Computed values

When monoclinic ZrPtSe$_{4}$ (space group P2/m) is calculated with PBE+D3(BJ), the density is 7.499 g cm⁻³, the average nearest-neighbor distance ⟨d$_{NN}$⟩ is 2.583 Å, the lattice parameter along the a axis is 5.892 Å, the unit-cell parameter b is 3.753 Å, the cell parameter along the c axis is 6.039 Å and the conventional unit cell angle β is 92.98 deg. When tetragonal Ta$_{3}$SbS$_{10}$ (space group P4mm) is calculated with DFT-PBEsol, the density is 3.121 g cm⁻³, the average nearest-neighbor distance ⟨d$_{NN}$⟩ is 2.317 Å, the lattice parameter along the a axis is 6.376 Å, the cell parameter along the c axis is 12.89 Å and the mean S-site bond distance (CN = 2) is 2.413 Å. When rhombohedral NiZnNI (space group R3m) is calculated with DFT-PBE, the density is 6.186 g cm⁻³, the average nearest-neighbor distance ⟨d$_{NN}$⟩ is 2.284 Å, the lattice parameter along the a axis is 3.469 Å, the cell parameter along the c axis is 20.48 Å and the mean Ni-site bond distance (CN = 3) is 2.398 Å. We ran DFT-PBEsol on monoclinic Cd$_{3}$S$_{2}$Se (space group P2/m) and found that its density is 6.495 g cm⁻³, its average nearest-neighbor distance ⟨d$_{NN}$⟩ is 2.709 Å, its lattice parameter along the a axis is 6.706 Å, its unit-cell parameter b is 3.862 Å, its cell parameter along the c axis is 9.483 Å and its conventional unit cell angle β is 90.01 deg. When triclinic ordered Ga$_{0.8}$Al$_{0.2}$As$_{0.2}$P$_{0.2}$Sb$_{0.6}$ (space group P1) (P1 chemical order, 60% hetero-pairs) is calculated with DFT-PBE, the density is 4.845 g cm⁻³, the average nearest-neighbor distance ⟨d$_{NN}$⟩ is 2.530 Å, the lattice parameter along the a axis is 7.301 Å, the unit-cell parameter b is 8.461 Å and the cell parameter along the c axis is 9.443 Å. Measurements on ScPO4 (tetragonal, I41/amd) find a density of 3.7 g/cm³. When tetragonal ScPO$_{4}$ (scandium(III) phosphate) (space group I$\bar{4}$) is calculated with DFT-PBEsol, the density is 1.787 g cm⁻³, the average nearest-neighbor distance ⟨d$_{NN}$⟩ is 1.606 Å, the lattice parameter along the a axis is 5.684 Å, the cell parameter along the c axis is 8.048 Å and the mean Sc-site bond distance (CN = 4) is 1.948 Å. We ran DFT-PBE on Ge4SSeTe2 (space group Pmm2) and found that its density is 5.410 g cm⁻³, its average nearest-neighbor distance ⟨d$_{NN}$⟩ is 2.701 Å, its lattice parameter along the a axis is 4.035 Å, its unit-cell parameter b is 5.851 Å, its cell parameter along the c axis is 8.537 Å and its mean Ge-site bond distance (CN = 6) is 2.948 Å. We ran rVV10 on orthorhombic InB$_{3}$N$_{4}$ (space group Imm2) and found that its density is 3.739 g cm⁻³, its average nearest-neighbor distance ⟨d$_{NN}$⟩ is 1.526 Å, its lattice parameter along the a axis is 2.694 Å, its unit-cell parameter b is 12.89 Å, its cell parameter along the c axis is 5.199 Å and its mean In-site bond distance (CN = 3) is 1.910 Å. When cubic TiSnO$_{4}$ (space group F$\bar{4}$3m) is calculated with DFT-PBEsol, the density is 2.402 g cm⁻³, the average nearest-neighbor distance ⟨d$_{NN}$⟩ is 1.819 Å, the lattice parameter along the a axis is 8.607 Å and the mean Sn-site bond distance (CN = 4) is 1.930 Å. Experiment gives unstrained Cs2HfCl6 (Fm-3m) a density of 3.9 g/cm³ (single crystal). We ran DFT-PBEsol on Cs2HfCl6 (space group Fm-3m) (+3% biaxial strain in the (110) plane) and found that its density is 3.791 g cm⁻³, its average nearest-neighbor distance ⟨d$_{NN}$⟩ is 2.699 Å, its shortest Hf–X distance (X in the first shell) is 2.439 Å, its d$_{max}$ from Hf to its first coordination shell is 2.446 Å and its perpendicular strain ε$_{⊥}$ along the (110) normal is -1.644 %. We ran PBE+D3(BJ) on trigonal ordered GaTe$_{0.25}$Se$_{0.5}$S$_{0.25}$ (space group P3m1) and found that its density is 4.902 g cm⁻³, its average nearest-neighbor distance ⟨d$_{NN}$⟩ is 2.473 Å, its lattice parameter along the a axis is 3.818 Å, its cell parameter along the c axis is 16.01 Å and its mean Ga-site bond distance (CN = 4) is 2.491 Å. We ran DFT-PBE on orthorhombic HfGeO$_{4}$ (hafnium germanate) (space group Pnc2) and found that its density is 8.013 g cm⁻³, its average nearest-neighbor distance ⟨d$_{NN}$⟩ is 1.894 Å, its lattice parameter along the a axis is 4.968 Å, its unit-cell parameter b is 4.798 Å and its cell parameter along the c axis is 5.479 Å.